Simulation summary

| formula | system | theory | remark | theoretical electronic band gap (counting any defect levels) [eV] |
|---|---|---|---|---|
| Sc-doped m-Hf0.5Zr0.5O2 (space group P21/c), 6.25 cat.% Sc, with 1.56% compensating and 1.56% uncompensated vacancies on the O sites | fully relaxed, single Hf15Zr15Sc2O62 SQS | DFT (r2SCAN) | not checked against measurements | 1.68 |